{"compound": "Si(001)-2x1:Cl", "system": "reaction GeH4(g) + Cl* → H* + GeH3Cl(g) (exchange with a surface group; the two bonds swap partners) at a surface Ge atom next to Ge, 2.36 nm² cell", "method": "r2SCAN+rVV10", "remark": "not checked against measurements", "activation energy from the adsorbed state [eV]": 1.41, "transition state energy with respect to the isolated reactants [eV]": 1.27, "reverse activation energy from the adsorbed products [eV]": 1.22, "overall activation energy, largest rise from any state to a later one, with desorption included [eV]": 1.41}
{"compound": "Fe2P-type Pt₂Ge", "system": "r2SCAN structure", "method": "HSE06", "product of bulk resistivity and electron mean free path for current along a, with constant mean free path [×10⁻¹⁶ Ω m²]": 28.5, "ρ₀λ product along c (constant mean free path approximation) [×10⁻¹⁶ Ω m²]": 14.6, "ρ·λ (constant-MFP model, with ρ taken as 3/Tr σ) [×10⁻¹⁶ Ω m²]": 21.6}
{"compound": "(benzene)(1,3-cyclohexadiene)ruthenium adsorbed on bare Cu2O(111)", "system": "coverage 0.81 per nm², intact", "method": "r2SCAN+rVV10", "remark": "partly dissociated, with a bond stretched by over 18%", "shortest Ru(adsorbate)-Cu(surface) bond length [Å]": 2.59, "shortest Ru(adsorbate)-O(surface) bond length [Å]": 2.23, "shortest C(adsorbate)-Cu(surface) bond length [Å]": 2.06, "largest Δd(Ru-C) on adsorption [Å]": 1.847, "largest C-C bond length change upon adsorption [Å]": -0.055, "largest Δd(C-H) on adsorption [Å]": 0.021}
{"compound": "H–H bond breaking (H₂* → 2 H*) on Rh(111) at an acac precoverage of 2.5 per nm²", "system": "1.57 nm² cell, acac: acetylacetonate", "method": "RPBE//rev-vdW-DF2", "remark": "the clean surface's cell may differ in width", "coverage-induced shift of the transition-state energy from its clean-surface value, both relative to the gas phase [eV]": 0.22}
{"compound": "reaction Mo(PhEt)2* → Mo(cyclo[C(CHCH3)CHCHCHCHCH])(PhEt)* + H* on Mo(110) precovered with 9.1 O per nm²", "system": "1.75 nm² cell, PhEt: ethylbenzene", "method": "harmonic transition-state theory on optB88-vdW//rev-vdW-DF2", "remark": "the same calculation in rev-vdW-DF2 missed its lab check on clean surfaces' barriers; includes a transfer of charge that depends on the cell, and is probably overstated", "log10 of the forward rate constant in s⁻¹ at 200 °C": 3.3, "log10 of the forward rate constant in s⁻¹ at 300 °C": 5.0, "log10 of the forward rate constant in s⁻¹ at 400 °C": 6.2}
{"compound": "amorphous SiO₂ with a free OH density of 1.4 nm⁻²", "system": "etch step (*O)3Si(OH) + HF(g) → (*O)3SiF + H2O(g) (HF replacing OH), at the Si that starts bonded to O at 1.62, O at 1.63, O at 1.65 and O at 1.66 Å, whose 1.62 Å bond breaks, 1.45 nm² cell", "method": "rev-vdW-DF2//r2SCAN+rVV10", "remark": "not checked against measurements; one patch of a glass that a learned potential made; one site of one small amorphous model; the surface is metastable, as it has a lower form", "E_ads = E(surface + reactant) − E(surface) − E(reactant) [eV]": -0.43, "net energy change from isolated reactants to isolated products [eV]": -0.36, "ΔE_rxn from isolated reactants to adsorbed products (before desorption) [eV]": -0.45, "E_des of the gaseous product [eV]": 0.09}
{"compound": "the aqueous oxidation of the Al-Sb bond of Al(OH)2(H2O)-SbH2 (a cluster model of AlSb) by H2O2", "system": "3 further explicit waters, etchant at 1 mol/L, multistep oxidation", "method": "LC-ωPBE-D3(BJ)/SMD//B3LYP-D4", "remark": "this method missed its lab check; the metal has fewer neighbors than in many solids, so may react far more easily than its film; the metal may hold too few waters; ωB97M-V's barriers on metals are below measured ones", "Gibbs energy of activation at 25 °C taken as the largest increase from the reactants or any preceding minimum [kJ/mol]": 65.8, "lg(k/s⁻¹) per bond from Eyring theory at 25 °C and c(etchant) = 1 mol/L": 1.3}
{"compound": "amorphous Si₃N₄ with surface densities of 4.3 NH₂ and 4.3 NH per nm²", "system": "MoCl5 adsorbed on a full inhibitor layer of benzenethiol (bound by PhSH + NH2* → C6H5S* + NH3; 3.4 per nm²), less one molecule per cell,, 1.16 nm² cell", "method": "transition-state theory on rev-vdW-DF2//r2SCAN+rVV10", "remark": "not checked against measurements; one patch of a glass that a learned potential made; the slab has a lower form; with estimated vibrations", "Arrhenius activation energy of molecular desorption at 400 °C [eV]": 1.07, "decadic logarithm of the molecular desorption rate constant in s⁻¹ at 250 °C": 8.7, "decadic logarithm of the molecular desorption rate constant in s⁻¹ at 400 °C": 11.0, "decadic logarithm of the molecular desorption rate constant in s⁻¹ at 550 °C": 12.5}
{"compound": "Cu3Au-type ScIr₃", "method": "PBEsol + Boltzmann transport with electron-phonon scattering", "remark": "the same calculation in r2SCAN missed its lab check", "phonon-limited electrical resistivity at 295 K [μΩ-cm]": 18.5, "carrier mean free path of the electrons at 295 K, as the ρλ product over the electron-phonon resistivity [nm]": 3.25}
{"compound": "SiO₂/strained-Si₀.₅Ge₀.₅(001) (in-plane lattice constant of Si)", "system": "O atom (bonded to 2 Si at 1.61 to 1.67 Å with an angle of 134°; 3.0 Å from the defect's centre; 1.4 Å into the amorphous SiO2 from the interface) at a Si dangling bond (backed by two Si and one Ge, a centre of the Pb family) with B in place of the Si (charge -1; spin moment 1 μB; 1.1 Å into the Si0.5Ge0.5 from the interface) in a stack", "method": "PBEsol ΔSCF on HSE06 geometries", "remark": "atoms' shifts narrowly missed their lab check; one small model of the interface; the alloy is an ordered stand-in; the mean of any spin-split line", "O 1s core-electron binding energy shift (ΔCEBE), zeroed at the interior average of the amorphous SiO₂ film without the defect [eV]": -1.33}
{"compound": "Mo_N (inner site) in free-standing monolayer MoSi₂N₄", "method": "HSE06", "remark": "such values missed their lab check", "charge-state transition level (0/+) referenced to the VBM [eV]": 0.22, "charge-state transition level (0/+) under the CBM [eV]": 2.06, "defect level ε(+1/0) with respect to the vacuum level [eV]": -5.57, "charge-state transition level (-/0) referenced to the VBM [eV]": 1.92, "charge-state transition level (-/0) under the CBM [eV]": 0.36, "defect level ε(0/-1) with respect to the vacuum level [eV]": -3.87}
{"compound": "In-Ga-Zn oxide (amorphous, 5:1:3 metal atomic ratio)", "system": "Zn atom (bonded to 4 O at 1.86 to 2.10 Å), defect-free, quenched sample 4", "method": "LAK on r2SCAN geometries", "remark": "such values missed their lab check; a learned potential made the glass", "⁶⁷Zn C_Q [MHz]": -28.4}